[r²SCAN-D4//ωB97X-D3(BJ)] the gas-phase dissociative ionization e⁻ + SiOCl(OH) → SiO(OH) + Cl⁺ + 2 e⁻ (remark: not checked against measurements): thermochemical threshold at 0 K = 17.44 eV
[PBEsol ΔSCF on r²SCAN+rVV10 geometries] Si(100)-(2×1), with one F on each dimer atom, C atom (in C4H10Ga; bonded to 3 H and C; one of 2 alike) of reacted GaEt3 (split into C4H10FGa (with F from the slab, with no bond to the surface) and C2H5 (on Si)), coverage 0.85 per nm² (remark: its lab check passed, but had no case like this; other products may be lower): C 1s binding energy (referenced to the vacuum level of the adsorbate-free surface, calibrated to one measured line) = 290.51 eV
[PBE0-D3(BJ)//ωB97X-D3(BJ)] the gas-phase dissociative ionization e⁻ + CCl2Br → CCl2⁺ + Br + 2 e⁻ (remark: not checked against measurements): thermochemical threshold at 0 K = 11.43 eV
[ωB97M-V//ωB97X-D3(BJ)] the gas-phase dissociation SiCl2(C2H4) → SiCl(C2H4) + Cl (remark: not checked against measurements): bond dissociation energy at 0 K = 4.55 eV
[HSE06 on r²SCAN+rVV10 geometries] polar orthorhombic (Pca21) ZrO2 with Ge on 6.25% of the cation sites, clamped to the polar phase's (001) plane at -2% biaxial strain, in its own lowest orientation, one quasi-random Zr30Ge2O64 cell (remark: not checked against measurements): film energy relative to the polar orthorhombic phase (Pca2_1) film = -8.4 meV per formula unit
[ωB97M-V//ωB97X-D3(BJ)] dissociation of gaseous MoFCl₅⁺ into MoFCl₄ and Cl⁺ (remark: not checked against measurements; far from the other functionals): fragmentation energy at 0 K = 3.88 eV
[HSE06-D3(BJ)//r²SCAN+rVV10] beta-ZrF₄ (100), ligand transfer F* + TiCl4 → Cl* + TiFCl3, which hands Cl to a top Zr atom (originally bonded to 6 F), 1.54 nm² cell (remark: not checked against measurements): adsorption energy of the unreacted molecule (negative = exothermic) = -0.92 eV, energy of reaction between the separated reactants and the separated products = 0.04 eV, reaction energy with products still adsorbed, relative to the separated reactants = -0.54 eV, product desorption energy = 0.58 eV
[rev-vdW-DF2//r²SCAN+rVV10] a-MoO₃ surface (4.1 OH nm⁻²) representing the native oxide of molybdenum, reaction C6H6N* + H* → aniline at a full inhibitor layer of aniline (bound by aniline + OH* → C6H6N* + H2O; 2.7 per nm²), 1.46 nm² cell (remark: r2SCAN+rVV10 missed its lab check on layers' densities and losses; from a constrained structure, not a true saddle; one patch of a glass that a learned potential made): reaction barrier = 0.60 eV
[rev-vdW-DF2] AlMe3 adsorbed on the bare niobium (110) surface, coverage 0.81 per nm², reacted: split into AlC2H6 (on Nb) and CH3 (on Nb), 1 Al-C bond opened (remark: the same calculation in r2SCAN+rVV10 missed its lab check; counts from the monomer, though the vapour can be largely dimers; other products may be lower): reactive adsorption energy E_ads vs. gas-phase adsorbate (more negative = stronger binding) = -2.15 eV
[rev-vdW-DF2] CH₃C(CH₃)CH₃(a) → CH₃C(CH₂)CH₃(a) + H(a) on the (110) face of CsCl-prototype RuSi terminated by both Ru and Si (remark: not checked against measurements): reaction energy with each species adsorbed separately = -0.07 eV
[transition-state theory on ωB97M-V//r²SCAN+rVV10] methyl-functionalized amorphous SiO₂ (model of SiOCH) with 2.8 Si-CH₃/nm² and 1.4 OH/nm², reaction O-H* + BCl3 → O-BCl2* + HCl, 1.45 nm² cell, gas at 10 Pa (remark: r2SCAN+rVV10 missed its lab check on sticking probabilities; one patch of a glass that a learned potential made; the slab may have a lower form): lg(r_net / s⁻¹) per site, competing pathways excluded, T = 150 °C = -2.1, lg(r_net / s⁻¹) per site, competing pathways excluded, T = 250 °C = -1.7, lg(r_net / s⁻¹) per site, competing pathways excluded, T = 350 °C = -1.4, lg(r_net / s⁻¹) per site, competing pathways excluded, T = 450 °C = -1.1
[rev-vdW-DF2] O absorbed interstitially just under the Si-terminated TaSi₂(10-12) surface, the most weakly bound atom of an adsorbed layer of 4.9 O atoms/nm² (5 per cell), with the others left on the surface, most stable site up to 2.15 Å deep: lowest of the three vibrational frequencies of O (host atoms fixed) = 311 cm⁻¹, O vib. freq. (fixed host, 2nd highest of 3 modes) = 445 cm⁻¹, largest of the three oxygen vibration frequencies in the rigid-lattice approximation = 839 cm⁻¹
[LAK on r²SCAN geometries] amorphous-phase InGaZnO₄, In atom (bonded to 6 O; 3.72 Å from the defect) at an O vacancy holding one H (charge +1; as H on metal; the missing O was bonded to 1 In, 1 Ga and 1 Zn; nearest metals Ga at 2.0 Å, Zn at 2.0 Å, In at 2.5 Å, Zn at 3.2 Å and In at 3.4 Å) (remark: such values missed their lab check, which had only other elements; a learned potential made the glass): ¹¹⁵In nuclear quadrupole coupling constant (C_Q) = 153 MHz
[r²SCAN+rVV10//rev-vdW-DF2] step in which adsorbed MoBr₄ and adsorbed SiH₃ react to give adsorbed MoBr₃ and adsorbed SiH₃Br on Si-terminated tetragonal MoSi₂(112) (remark: this method puts whole depositions too far uphill): reaction energy with each species adsorbed separately = -0.73 eV
[optB88-vdW//rev-vdW-DF2] SiCl₃N(CH₃)₂(a) → SiCl₂N(CH₃)₂(a) + Cl(a) on NiSi(111)-Ni/Si (remark: not checked against measurements): reaction energy with each species adsorbed separately = -1.72 eV
[HSE06 ΔSCF on r²SCAN+rVV10 geometries] bare m-HfO₂(-111) surface, surface O atom (bonded to 2 Hf, and to C of the adsorbate; level with the adsorbate-free surface's top heavy atom) beside intact adsorbed Mo(CO)6, coverage 0.76 per nm² (remark: its lab check passed, but had no case like this): O 1s binding energy (referenced to the vacuum level of the adsorbate-free surface, calibrated to one measured line) = 536.61 eV, oxygen 1s core-electron binding energy shift (ΔCEBE) from the same level in the substrate = 1.13 eV